DFT results

Q: What does HSEsol give for the (001) surface of Zr3CoSi2 [Pnma] (10.3 Å film)?
A: The density of states within about 0.2 eV of the Fermi energy is 0.564 states/eV per atom.

Q: What does OFR2 give for Au3In5Sb [Imm2, #44]?
A: The density of states within about 0.2 eV of the Fermi energy is 0.323 states/eV per atom.

Q: What does DFT-LDA give for the (311) surface plane of bcc Cr (thickness t = 6.4 Å)?
A: The density of states within about 0.2 eV of the Fermi energy is 1.156 states/eV per atom.

Task: estimate the hybrid DFT (HSE06) result for a film with its surfaces parallel to the (001) planes of LaZn2In (thickness ≈ 8 Å, indices referred to the ordered cell, Al substituted for the outermost In).
Answer: density of states within about 0.2 eV of the Fermi energy 0.484 states/eV per atom

Task: estimate the DFT (PBEsol) result for the (110) surface plane of BaPtPdAl2 [Cmme, #67] (thickness t = 6.7 Å) (remark: doubtful).
Answer: density of states within about 0.2 eV of the Fermi energy 0.504 states/eV per atom

Q: What does DFT (r2SCAN) give for a film with its surfaces parallel to the (100) planes of Mg2ScSn3 (t_film ≈ 9 Å, surface ∥ parent {110}_tet, In replacing the outermost Mg)?
A: The density of states within about 0.2 eV of the Fermi energy is 0.489 states/eV per atom.

Task: estimate the hybrid DFT (HSE06) result for the (010) surface of AuCuNi3Sn2 [Cm] (9.8 Å film).
Answer: density of states within about 0.2 eV of the Fermi energy 0.394 states/eV per atom

Task: estimate the DFT (r2SCAN) result for Ag2CuSbTe4 [I-42m].
Answer: density of states within about 0.2 eV of the Fermi energy 0.352 states/eV per atom

Q: What does r2SCAN+D3(BJ)+SOC give for IrRhZnSi [F-43m, #216]?
A: The density of states within about 0.2 eV of the Fermi energy is 0.420 states/eV per atom and the avg. Fermi velocity v_F is 3.931 10⁵ m/s.

Task: estimate the DFT-LDA result for the (11-20) surface of CoCu5Sn6 [R-3] (3.5 Å film) (remark: doubtful).
Answer: density of states within about 0.2 eV of the Fermi energy 0.497 states/eV per atom

Task: estimate the DFT (r2SCAN) result for the (10-10) surface plane of La2Cu3Si [P6_3/mmc, #194] (thickness t = 4.8 Å).
Answer: density of states within about 0.2 eV of the Fermi energy 0.837 states/eV per atom

Q: What does DFT-LDA give for Pd5Ag [P4/mmm]?
A: The density of states within about 0.2 eV of the Fermi energy is 1.763 states/eV per atom.

Task: estimate the DFT (r2SCAN) result for the (001) surface plane of FeRh2Al8 [Immm, #71] (thickness t = 5.3 Å) (remark: not the ground state).
Answer: density of states within about 0.2 eV of the Fermi energy 0.417 states/eV per atom and largest single-site spin moment (m_max) 1.719 μB

Task: estimate the r2SCAN+rVV10 result for the (100) surface plane of Pt3Si [Pnma, #62] (thickness t = 5.5 Å).
Answer: density of states within about 0.2 eV of the Fermi energy 0.665 states/eV per atom

Q: What does r2SCAN+SOC give for Y3RhPd2InSn2 [Amm2, #38]?
A: The density of states within about 0.2 eV of the Fermi energy is 0.482 states/eV per atom.

Task: estimate the DFT (PBEsol) result for a (110) film of Ag3CuAl2 (about 9 Å thick (on the ordered crystal's own axes)) (remark: doubtful).
Answer: density of states within about 0.2 eV of the Fermi energy 0.314 states/eV per atom

Q: What does DFT (r2SCAN) give for the (001) surface plane of Pd4Au3In2 [C2/m, #12] (thickness t = 8.3 Å) (remark: doubtful)?
A: The density of states within about 0.2 eV of the Fermi energy is 0.337 states/eV per atom.

Q: What does DFT (PBEsol) give for the (010) surface plane of Na2TiNi2S4 [C2/m, #12] (thickness t = 7.0 Å)?
A: The density of states within about 0.2 eV of the Fermi energy is 0.852 states/eV per atom.

Task: estimate the vdW-DF-C09 result for the (010) surface of Au4CuGa [Cmmm] (21.7 Å film) (remark: doubtful).
Answer: density of states within about 0.2 eV of the Fermi energy 0.257 states/eV per atom

Q: What does HSE06+D3(BJ) give for a sheet of ZrTaSn2Se8 [P2/m] (2 layers) (remark: doubtful: the cells may differ in a second way, such as a distortion that only some of them made, so their differences needn't come from the stated change)?
A: The density of states within about 0.2 eV of the Fermi energy is 0.118 states/eV per atom.

Task: estimate the hybrid DFT (HSE06) result for the (100) surface plane of Hf2RuAu6 [C2/m, #12] (thickness t = 12.0 Å).
Answer: density of states within about 0.2 eV of the Fermi energy 0.356 states/eV per atom

Q: What does optB88-vdW give for the (10-10) surface plane of hcp Ba (thickness t = 3.8 Å)?
A: The density of states within about 0.2 eV of the Fermi energy is 2.123 states/eV per atom.

Q: What does DFT (PBEsol) give for a film with its surfaces parallel to the (10-10) planes of AuGa (thickness ≈ 10 Å, Si substituted for the outermost Ga) (remark: doubtful)?
A: The density of states within about 0.2 eV of the Fermi energy is 0.347 states/eV per atom.

Q: What does DFT (PBEsol) give for the (10-10) surface plane of LaAu2AgAl2 [P-3m1, #164] (thickness t = 11.5 Å)?
A: The density of states within about 0.2 eV of the Fermi energy is 0.603 states/eV per atom.